Task: estimate the r2SCAN result for CrB-type TaB (remark: not checked against measurements).
Answer: ballistic conductance per unit area across the (111) plane 0.496 ×10¹⁵ S/m² and orientation-averaged ballistic conductance per unit area 0.517 ×10¹⁵ S/m²

Q: What does PBEsol give for LaRe2Si2 (space group Imma) (r²SCAN geometry, a < b < c setting)?
A: The ballistic conductance per unit area across the (001) plane is 0.102 ×10¹⁵ S/m², the ballistic conductance per unit area across the (100) plane is 0.290 ×10¹⁵ S/m², the ballistic conductance per unit area across the (010) plane is 0.258 ×10¹⁵ S/m², the ballistic conductance per unit area across the (110) plane is 0.278 ×10¹⁵ S/m², the ballistic conductance per unit area across the (101) plane is 0.287 ×10¹⁵ S/m² and the ballistic conductance per unit area across the (011) plane is 0.254 ×10¹⁵ S/m².

Q: What does r²SCAN with spin–orbit coupling give for Heusler Ni2NbAl (r²SCAN geometry) (remark: the lattice has imaginary phonons at 295 K in one or more functionals)?
A: The ballistic conductance per unit area across the (001) plane is 0.565 ×10¹⁵ S/m², the ballistic conductance per unit area across the (110) plane is 0.595 ×10¹⁵ S/m² and the ballistic conductance per unit area across the (111) plane is 0.620 ×10¹⁵ S/m².

Q: What does LAK give for CoSb2 (space group Pnnm) (r2SCAN structure, axes c < a < b)?
A: The ballistic conductance per unit area across the (111) plane is 0.360 ×10¹⁵ S/m².

Q: What does r2SCAN give for antifluorite Ir2P (r²SCAN geometry) (remark: the lattice has imaginary phonons at 295 K in one or more functionals)?
A: The ballistic conductance per unit area across the (001) plane is 0.794 ×10¹⁵ S/m², the ballistic conductance per unit area across the (110) plane is 0.819 ×10¹⁵ S/m² and the ballistic conductance per unit area across the (111) plane is 0.840 ×10¹⁵ S/m².

Q: What does r2SCAN give for L10 PtCd (r²SCAN geometry)?
A: The ballistic conductance per unit area across the (001) plane is 0.764 ×10¹⁵ S/m², the ballistic conductance per unit area across the (100) plane is 0.656 ×10¹⁵ S/m², the ballistic conductance per unit area across the (110) plane is 0.599 ×10¹⁵ S/m², the ballistic conductance per unit area across the (101) plane is 0.668 ×10¹⁵ S/m² and the ballistic conductance per unit area across the (111) plane is 0.640 ×10¹⁵ S/m².

Q: What does LAK give for LaNiSi (space group I41md) (r2SCAN structure)?
A: The ballistic conductance per unit area across the (001) plane is 0.249 ×10¹⁵ S/m², the ballistic conductance per unit area across the (100) plane is 0.383 ×10¹⁵ S/m², the ballistic conductance per unit area across the (110) plane is 0.417 ×10¹⁵ S/m², the ballistic conductance per unit area across the (101) plane is 0.381 ×10¹⁵ S/m² and the ballistic conductance per unit area across the (111) plane is 0.412 ×10¹⁵ S/m².

Task: estimate the PBEsol result for L21 Ni2TaAl (remark: not checked against measurements; the lattice has imaginary phonons at 295 K in one or more functionals).
Answer: ballistic conductance per unit area across the (001) plane 0.588 ×10¹⁵ S/m², ballistic conductance per unit area across the (110) plane 0.623 ×10¹⁵ S/m², ballistic conductance per unit area across the (111) plane 0.653 ×10¹⁵ S/m² and orientation-averaged ballistic conductance per unit area 0.625 ×10¹⁵ S/m²

Task: estimate the PBEsol result for antiperovskite La3AlC (r²SCAN geometry).
Answer: ballistic conductance per unit area across the (001) plane 0.327 ×10¹⁵ S/m², ballistic conductance per unit area across the (110) plane 0.328 ×10¹⁵ S/m² and ballistic conductance per unit area across the (111) plane 0.336 ×10¹⁵ S/m²

Q: What does r2SCAN give for YZn5 (space group P6/mmm) (r²SCAN geometry)?
A: The ballistic conductance per unit area across the (0001) plane is 0.506 ×10¹⁵ S/m², the ballistic conductance per unit area across the (10-10) plane is 0.496 ×10¹⁵ S/m², the ballistic conductance per unit area across the (11-20) plane is 0.515 ×10¹⁵ S/m² and the ballistic conductance per unit area across the (10-11) plane is 0.560 ×10¹⁵ S/m².

Task: estimate the TASK result for C49 HfSi2 (space group Cmcm) (remark: not checked against measurements).
Answer: ballistic conductance per unit area across the (001) plane 0.398 ×10¹⁵ S/m², ballistic conductance per unit area across the (100) plane 0.339 ×10¹⁵ S/m², ballistic conductance per unit area across the (010) plane 0.208 ×10¹⁵ S/m², ballistic conductance per unit area across the (110) plane 0.334 ×10¹⁵ S/m², ballistic conductance per unit area across the (101) plane 0.368 ×10¹⁵ S/m² and ballistic conductance per unit area across the (011) plane 0.391 ×10¹⁵ S/m²

Q: What does r²SCAN with spin–orbit coupling give for Hf2CuSi4 (space group Cmcm) (r2SCAN-optimized geometry with lattice parameters c < a < b)?
A: The ballistic conductance per unit area across the (111) plane is 0.336 ×10¹⁵ S/m².

Q: What does HSE06 give for Zr5RuSb3 (space group P63/mcm) (r2SCAN structure)?
A: The ballistic conductance per unit area across the (0001) plane is 0.429 ×10¹⁵ S/m², the ballistic conductance per unit area across the (10-10) plane is 0.298 ×10¹⁵ S/m², the ballistic conductance per unit area across the (11-20) plane is 0.298 ×10¹⁵ S/m² and the ballistic conductance per unit area across the (10-11) plane is 0.391 ×10¹⁵ S/m².

Task: estimate the r²SCAN with spin–orbit coupling result for LaRhSn (space group P-62m) (r²SCAN geometry).
Answer: ballistic conductance per unit area across the (0001) plane 0.411 ×10¹⁵ S/m², ballistic conductance per unit area across the (10-10) plane 0.328 ×10¹⁵ S/m², ballistic conductance per unit area across the (11-20) plane 0.330 ×10¹⁵ S/m² and ballistic conductance per unit area across the (10-11) plane 0.378 ×10¹⁵ S/m²

Q: What does PBEsol give for BaAu2In2 (space group Pnma) (r2SCAN cell and atomic positions, with c > a > b)?
A: The ballistic conductance per unit area across the (111) plane is 0.441 ×10¹⁵ S/m².

Q: What does r2SCAN give for Sc3RhC4 (space group Immm) (r²SCAN geometry, a < b < c setting) (remark: the lattice has imaginary phonons at 295 K in one or more functionals)?
A: The ballistic conductance per unit area across the (001) plane is 0.119 ×10¹⁵ S/m², the ballistic conductance per unit area across the (100) plane is 0.490 ×10¹⁵ S/m², the ballistic conductance per unit area across the (010) plane is 0.544 ×10¹⁵ S/m², the ballistic conductance per unit area across the (110) plane is 0.498 ×10¹⁵ S/m², the ballistic conductance per unit area across the (101) plane is 0.474 ×10¹⁵ S/m² and the ballistic conductance per unit area across the (011) plane is 0.518 ×10¹⁵ S/m².

Q: What does HSE06 give for TiOsGe (space group Ima2) (r2SCAN-optimized geometry with lattice parameters c < a < b)?
A: The ballistic conductance per unit area across the (111) plane is 0.133 ×10¹⁵ S/m².

Q: What does PBEsol give for beta-WB (space group Cmcm) (remark: not checked against measurements)?
A: The ballistic conductance per unit area across the (111) plane is 1.08 ×10¹⁵ S/m² and the orientation-averaged ballistic conductance per unit area is 1.08 ×10¹⁵ S/m².

Q: What does LAK give for YPtSn (space group Pnma) (r2SCAN cell and atomic positions, with c > a > b)?
A: The ballistic conductance per unit area across the (001) plane is 0.326 ×10¹⁵ S/m², the ballistic conductance per unit area across the (100) plane is 0.334 ×10¹⁵ S/m², the ballistic conductance per unit area across the (010) plane is 0.516 ×10¹⁵ S/m², the ballistic conductance per unit area across the (110) plane is 0.465 ×10¹⁵ S/m², the ballistic conductance per unit area across the (101) plane is 0.332 ×10¹⁵ S/m² and the ballistic conductance per unit area across the (011) plane is 0.486 ×10¹⁵ S/m².

Q: What does PBEsol give for Ir2Si (space group Pnma) (r2SCAN cell and atomic positions, with c > a > b)?
A: The ballistic conductance per unit area across the (111) plane is 0.447 ×10¹⁵ S/m².

Task: estimate the r²SCAN with spin–orbit coupling result for Zr5AgPb3 (space group P63/mcm) (r²SCAN geometry).
Answer: ballistic conductance per unit area across the (0001) plane 0.536 ×10¹⁵ S/m², ballistic conductance per unit area across the (10-10) plane 0.215 ×10¹⁵ S/m², ballistic conductance per unit area across the (11-20) plane 0.217 ×10¹⁵ S/m² and ballistic conductance per unit area across the (10-11) plane 0.442 ×10¹⁵ S/m²

Q: What does LAK give for T2-phase Ta5GeB2 (r²SCAN geometry)?
A: The ballistic conductance per unit area across the (001) plane is 0.366 ×10¹⁵ S/m², the ballistic conductance per unit area across the (100) plane is 0.406 ×10¹⁵ S/m², the ballistic conductance per unit area across the (110) plane is 0.398 ×10¹⁵ S/m², the ballistic conductance per unit area across the (101) plane is 0.396 ×10¹⁵ S/m² and the ballistic conductance per unit area across the (111) plane is 0.397 ×10¹⁵ S/m².

Task: estimate the r²SCAN with spin–orbit coupling result for SrCu2As2 (space group I4/mmm) (r2SCAN structure).
Answer: ballistic conductance per unit area across the (001) plane 0.337 ×10¹⁵ S/m², ballistic conductance per unit area across the (100) plane 0.412 ×10¹⁵ S/m², ballistic conductance per unit area across the (110) plane 0.409 ×10¹⁵ S/m², ballistic conductance per unit area across the (101) plane 0.399 ×10¹⁵ S/m² and ballistic conductance per unit area across the (111) plane 0.407 ×10¹⁵ S/m²

Q: What does HSE06 give for Ca2Cu2Ga (space group Immm) (r2SCAN structure, axes a < b < c)?
A: The ballistic conductance per unit area across the (111) plane is 0.535 ×10¹⁵ S/m².

Q: What does RPBE give for CrB-type HfAl (remark: not checked against measurements)?
A: The ballistic conductance per unit area across the (001) plane is 0.432 ×10¹⁵ S/m², the ballistic conductance per unit area across the (100) plane is 0.815 ×10¹⁵ S/m², the ballistic conductance per unit area across the (010) plane is 0.406 ×10¹⁵ S/m², the ballistic conductance per unit area across the (110) plane is 0.798 ×10¹⁵ S/m², the ballistic conductance per unit area across the (101) plane is 0.730 ×10¹⁵ S/m² and the ballistic conductance per unit area across the (011) plane is 0.426 ×10¹⁵ S/m².

Q: What does PBEsol give for Re3B (space group Cmcm) (crystal structure from r2SCAN, cell edges a, c, b in order of increasing length)?
A: The ballistic conductance per unit area across the (001) plane is 0.826 ×10¹⁵ S/m², the ballistic conductance per unit area across the (100) plane is 0.926 ×10¹⁵ S/m², the ballistic conductance per unit area across the (010) plane is 0.549 ×10¹⁵ S/m², the ballistic conductance per unit area across the (110) plane is 0.905 ×10¹⁵ S/m², the ballistic conductance per unit area across the (101) plane is 0.940 ×10¹⁵ S/m² and the ballistic conductance per unit area across the (011) plane is 0.772 ×10¹⁵ S/m².

Q: What does LAK give for MoP2 (space group Cmc21) (crystal structure from r2SCAN, cell edges a, c, b in order of increasing length)?
A: The ballistic conductance per unit area across the (001) plane is 0.176 ×10¹⁵ S/m², the ballistic conductance per unit area across the (100) plane is 0.154 ×10¹⁵ S/m², the ballistic conductance per unit area across the (010) plane is 0.0865 ×10¹⁵ S/m², the ballistic conductance per unit area across the (110) plane is 0.151 ×10¹⁵ S/m², the ballistic conductance per unit area across the (101) plane is 0.159 ×10¹⁵ S/m² and the ballistic conductance per unit area across the (011) plane is 0.170 ×10¹⁵ S/m².

Q: What does PBEsol give for LaAlGe (space group I41md) (r²SCAN geometry)?
A: The ballistic conductance per unit area across the (001) plane is 0.0655 ×10¹⁵ S/m², the ballistic conductance per unit area across the (100) plane is 0.0825 ×10¹⁵ S/m², the ballistic conductance per unit area across the (110) plane is 0.0854 ×10¹⁵ S/m², the ballistic conductance per unit area across the (101) plane is 0.0820 ×10¹⁵ S/m² and the ballistic conductance per unit area across the (111) plane is 0.0853 ×10¹⁵ S/m².

Q: What does r²SCAN with spin–orbit coupling give for γ''-NbNi3 (space group I4/mmm) (r2SCAN structure)?
A: The ballistic conductance per unit area across the (001) plane is 0.471 ×10¹⁵ S/m², the ballistic conductance per unit area across the (100) plane is 0.573 ×10¹⁵ S/m², the ballistic conductance per unit area across the (110) plane is 0.629 ×10¹⁵ S/m², the ballistic conductance per unit area across the (101) plane is 0.556 ×10¹⁵ S/m² and the ballistic conductance per unit area across the (111) plane is 0.610 ×10¹⁵ S/m².

Q: What does PBEsol give for BaCuP (space group P63/mmc) (r2SCAN structure)?
A: The ballistic conductance per unit area across the (0001) plane is 0.0718 ×10¹⁵ S/m², the ballistic conductance per unit area across the (10-10) plane is 0.121 ×10¹⁵ S/m², the ballistic conductance per unit area across the (11-20) plane is 0.121 ×10¹⁵ S/m² and the ballistic conductance per unit area across the (10-11) plane is 0.117 ×10¹⁵ S/m².

Task: estimate the r²SCAN with spin–orbit coupling result for Sc2Pt3Si2 (space group Pbam) (r2SCAN-optimized geometry with lattice parameters c < a < b).
Answer: ballistic conductance per unit area across the (001) plane 0.178 ×10¹⁵ S/m², ballistic conductance per unit area across the (100) plane 0.0786 ×10¹⁵ S/m², ballistic conductance per unit area across the (010) plane 0.137 ×10¹⁵ S/m², ballistic conductance per unit area across the (110) plane 0.106 ×10¹⁵ S/m², ballistic conductance per unit area across the (101) plane 0.158 ×10¹⁵ S/m² and ballistic conductance per unit area across the (011) plane 0.176 ×10¹⁵ S/m²

Task: estimate the LAK result for Cu3Au-type PdCu3 (remark: not checked against measurements).
Answer: ballistic conductance per unit area across the (001) plane 0.887 ×10¹⁵ S/m², ballistic conductance per unit area across the (110) plane 0.959 ×10¹⁵ S/m², ballistic conductance per unit area across the (111) plane 0.929 ×10¹⁵ S/m² and orientation-averaged ballistic conductance per unit area 0.927 ×10¹⁵ S/m²